rev-vdW-DF2 gives the band of the bend of OH bonded to Si (mixed with the bend of OH bonded to Ru and Si; Si-O stretch of OH bonded to Si; the higher in wavenumber of 2 such; one mode per cell) at the reacting site before the step O-H* + O-Ru(C5H5)* → (O)2Ru* + CpH (earlier: RuCp2 binds at O-H and loses Cp as CpH) on OH-terminated amorphous SiO2 (4.1 OH nm⁻²) (computational cell 1.5 nm² in area) (remark: such values missed their lab check in r2SCAN+rVV10; one small patch, and a learned potential made the glass) a harmonic frequency of 977 cm⁻¹.
transition-state theory on r²SCAN+rVV10 gives the etch step (*N)2(*NH)SiF + HF(g) + NH3(g) → (*N)2SiF2···*NH2 + NH3(g) (HF adding across the Si-N back bond (to *NH), with NH3 as the proton's relay) on a-Si3N4 slab carrying 4.3 F and 4.3 NH per nm² of surface (initial d(Si–F) = 1.59 Å and d(Si–N) = 1.69, 1.80, 1.84 Å at the reacting Si, cell area 1.16 nm²) (remark: this method missed its lab check on barriers; its edge-sharing tetrahedra may be unusually reactive; one patch of a glass that a learned potential made; one site of one small amorphous model; other bonds change too; the surface is metastable, as it has a lower form) a log10 k (k in s⁻¹, reaction from the adsorbed state, 25 °C) of 3.8, a log10 k (k in s⁻¹, reaction from the adsorbed state, 250 °C) of 7.5 and a log10 k (k in s⁻¹, reaction from the adsorbed state, 600 °C) of 9.5.
r²SCAN molecular dynamics predicts that one impact of a neutral 25 eV Ar atom on bare m-HfO2(-111) surface (impact at θi = 75°, aimed 1.67 Å off Hf lying 0.9 Å below the top and 1.94 Å off O lying 0.4 Å below the top, slab held at 0 K, depths counted downward from the highest host atom, negative above it) (remark: the total energy wasn't well conserved; one trajectory, not a mean) has a ΔE_pot(t = 1.2 fs) of -0.02 eV, a ΔE_pot(t = 7.1 fs) of -0.04 eV, a ΔE_pot(t = 13 fs) of -0.04 eV, a ΔE_pot(t = 18.9 fs) of -0.02 eV, a ΔE_pot(t = 24.8 fs) of 0.03 eV and a ΔE_pot(t = 30.7 fs) of 0.07 eV.
harmonic transition-state theory on r²SCAN+rVV10//rev-vdW-DF2 predicts that the reaction Rh(EtCp)(cod)* → Rh(cyclo[CCH2CH2CHCHCH2CH2CH])(EtCp)* + H* on Rh(211) precovered with 7.9 O per nm² (1.78 nm² cell, cod: 1,5-cyclooctadiene) (remark: the same calculation in rev-vdW-DF2 missed its lab check on clean surfaces' barriers; the layer rearranges into a higher form than its reference, and a lower one may exist; the slab's lower magnetic state isn't used; may be too fast, as any rise to the separated fragments isn't counted) has a log10 of the forward rate constant in s⁻¹ at 200 °C of 8.3, a log10 of the forward rate constant in s⁻¹ at 300 °C of 9.0, a log10 of the forward rate constant in s⁻¹ at 400 °C of 9.5 and a log10 of the reactive sticking probability at 300 °C, assuming no blocking by the layer of 0.0.
r²SCAN on r²SCAN+rVV10 geometries predicts that a Ru atom (bonded to 4 O) of intact adsorbed RuO4 on Si(110), with one H on each top Si atom (coverage 0.80 per nm²) (remark: at best metastable, as a reacted form is lower; a bond of the surface opens) has a Ru Bader charge (ground state) of 1.88 e.
ωB97X-D3(BJ) gives the transition state of the gas-phase silylation Ta(N(CH3)2)5 + SiH2Cl2 → Ta(N(CH3)2)4(SiHCl2) + HN(CH3)2 (singlet path, step 2 of 2) a Ta–N distance (bond broken in the reaction) of 2.51 Å, a tantalum-nitrogen bond order from Mayer analysis for the bond that the reaction breaks of 0.32, a H–Si distance (bond broken in the reaction) of 2.58 Å, a hydrogen-silicon bond order from Mayer analysis for the bond that the reaction breaks of 0.11, a r_Ta–Si (bond formed during the reaction) of 3.46 Å and a MBO(Ta–Si) for the bond formed during the reaction of 0.25.
r²SCAN+rVV10 gives the reaction S-H* + SiH3(NiPr2) → S-SiH3* + HNiPr2 (first ligand exchange) on Ge(100)-(2×1):SH,H with one SH and one H per dimer and the SH groups aligned along one side of the row (slab model with a 1.28 nm² lateral cell) an interatomic distance of the newly created Si-S bond in the reaction product of 2.13 Å.
r²SCAN on HSE06 geometries predicts that Ta on Zr's site next to a vacancy of O in monoclinic ZrO2 [P21/c] (charge 0, spin 1/2, on the O site with 4 Zr at a mean 2.21 Å, about C1 symmetry, nucleus: O with 3 Zr at 2.16 to 2.27 Å and 1 Ta at 2.22 Å, 2.22 Å from the atom with the most spin) has a nuclear quadrupole coupling constant of ¹⁷O of -1.41 MHz and a spin density integrated over the atom's Voronoi cell of 0.037 electrons.
r²SCAN on HSE06 geometries gives a P antisite on the In site adjacent to a N-for-P substitution (P_In–N_P) in zinc-blende indium phosphide (charge +1, spin 1/2, about C3v symmetry, nucleus: In with 1 N at 2.21 Å and 3 P at 2.56 to 2.58 Å, 2.21 Å from the atom with the most spin, mean of 3 alike) (remark: this charge is never the stable one) a spin density integrated over the atom's Voronoi cell of -0.014 electrons.
rev-vdW-DF2 gives subsurface interstitial P under the Si-terminated ZrSi2(021) surface (axes c < a < b, 1.6 P atoms/nm², most stable site up to 2.58 Å deep) (remark: this method missed its lab check on pure metals; a whole plane shifted sideways, so it may depend on the slab's size; metastable, as a structure with a displaced host atom lies over 1 eV lower) a phosphorus absorption energy (gas reference: PH3 minus 3/2 H2, negative for exothermic uptake) of 2.14 eV and an energy with respect to surface-adsorbed P of 3.62 eV.
r²SCAN with semicore states predicts that a Zn atom (bonded to 4 O at 1.91 to 2.00 Å) in amorphous oxide with a metal composition of In:Ga:Zn = 2:1:2 (undefected host, quenched structure no. 7) (remark: such values missed their lab check; a learned potential made the glass) has a nuclear quadrupole coupling constant C_Q of ⁶⁷Zn of 9.7 MHz.
harmonic transition-state theory on optB88-vdW//rev-vdW-DF2 gives the reaction AlH3(N(CH3)3)* → AlH2(N(CH3)3)* + H* on Mo(110) precovered with 2.3 acac per nm² (1.75 nm² cell, acac: acetylacetonate) (remark: the same calculation in rev-vdW-DF2 missed its lab check on clean surfaces' barriers; it may split as it lands; the layer has a lower arrangement that the search missed; may be too fast, as any rise to the separated fragments isn't counted) a log10 of the forward rate constant in s⁻¹ at 200 °C of 12.9, a log10 of the forward rate constant in s⁻¹ at 300 °C of 13.0 and a log10 of the forward rate constant in s⁻¹ at 400 °C of 13.1.
PBE0-D3(BJ) on r²SCAN+rVV10 geometries predicts that the reaction Ta-O + H2S → Ta-SH + H-O of one molecule with one Ta-O bond in Ta2O5 glass (at one Ta–O–Ta linkage of 133°, 1.94 Å breaking bond selected for a low-energy final state, target Ta bonded to 6 O, leaving O to 2 Ta) (remark: barely checked against measurements; a learned potential made the glass; other bonds change too; probably about 0.2 eV too low, to judge by coupled cluster on molecules; the search is unsure in glasses with a metal; the attacked bond doesn't fully break; a higher saddle may lie on the way) has an ETS (vs. free gas + empty glass) of 3.76 eV.
HSE06 gives Sb on Mg's site in MgZn3Se4 [P-43m] (an ordered alloy) (remark: a charge may not be stable) a highest stable charge state of 3 e and a lower limit of the stable charge states of -1 e.
rev-vdW-DF2 gives the band of the antisymmetric C-H stretch of CH3 bonded to Ga (4 modes per cell) at the reacting site after the step GaMe3 → GaMe2* + Me* on Ir(111) (clean) (computational cell 1.0 nm² in area) (remark: not checked against measurements; the product may have lower forms) an IR intensity per cell from the dynamic dipole normal to the surface of 5.4 km/mol.
PBE0-D3(BJ)//ωB97X-D3(BJ) predicts that the protolytic elimination of HF from WOF2I2 + HI to form WOFI3 in the gas phase (remark: the same calculation in ωB97M-V missed its lab check on transition metals' reaction enthalpies) has an enthalpy change of the reaction at 298 K of 27.1 kJ mol⁻¹.